First-principles data

cubic perovskite BaNbO3 (Pm-3m) was studied in PET-OMAD-S (machine-learned potential), where its bulk modulus K equals 178 GPa. Within HSEsol+SOC, tantalum digermanide (#70) is found to have a calculated E$_{gap}$ of 0.00 eV. When TaGe2 (phase not stated) is measured, the band gap is 0 eV (metallic, no gap). Within DFT (r2SCAN), ordered Mg$_{0.4}$Cd$_{0.6}$S$_{0.6}$Se$_{0.4}$ (#160) (biaxially strained by +3% in the (0001) plane, cell otherwise fixed) is found to have a lowest zone-center optical phonon frequency (negative if imaginary) of 30.12 cm^-1. CsLi$_{2}$Sb (#59) was studied in DFT (LDA), where its E$_{f}$ equals -0.63 eV atom⁻¹. BaPbCl$_{4}$ (#123) was studied in optB88-vdW, where its hole effective mass (harmonic mean over directions) equals 1.554 m0, its shear modulus (VRH average) equals 10.58 GPa, its E$_{Hill}$ equals 28.87 GPa, its C11 equals 50.19 GPa and its C12 equals 32.89 GPa. Ba2NiAuAs2 (P-6m2) was studied in DFT (r2SCAN), where its electrical resistivity at 300 K equals 30.4 micro-ohm cm. Ti2N2O (I4/mmm) was studied in DFT (r2SCAN), where its shear modulus (VRH average) equals 46.53 GPa, its E$_{Hill}$ equals 128.6 GPa, its C11 equals 223.2 GPa, its C12 equals 188.9 GPa and its C13 equals 136.9 GPa. PtAu5 (Cmmm) (-2.4% biaxial strain in the (100) plane) was studied in rMS-RPBEl, where its average volume per atom equals 16.5 Å3/atom. Ca$_{3}$Zn$_{2}$Ga (#123) (-0.5% (100) biaxial strain) was studied in hybrid DFT (HSE06), where its lowest zone-center optical phonon frequency (negative if imaginary) equals 80.91 cm^-1. Within hybrid DFT (HSE06), PbCd$_{2}$S$_{3}$ (#44) (+4.5% strain along the [001] axis, no transverse cell relaxation) is found to have a calculated E$_{gap}$ of 2.58 eV. Within PET-MAD-S 1.6 (machine-learned potential), Sr$_{4}$HfPbO$_{8}$ (#10) is found to have an average volume per atom of 15.3 Å3/atom. Na$_{2}$SnTeO$_{6}$ (#148) was studied in TPSS (remark: doubtful: it includes the strain energy of another functional's geometry), where its E$_{f}$ equals -1.48 eV atom⁻¹. Na3SeF (Pm-3m) was studied in SevenNet-l3i5 (machine-learned potential), where its average volume per atom equals 18.3 Å3/atom. LuZrZnCd (I4/mmm) was studied in r2SCAN+SOC, where its E$_{f}$ equals -0.23 eV atom⁻¹. Within DFT-PBEsol, Cd3SbBr2Cl (Pm) is found to have a CBM effective mass of 0.14 m0. Within DFT (r2SCAN), tetragonal VLiCsKTe₄ (I4̄) is found to have an average volume per atom of 39.5 Å3/atom.